crystal, space group, method, cell volume per atom [Å³ per atom]
Ti-Co-Ir-Pt compound TiCoIrPt, "P4_222, No. 93", r2SCAN, 14.4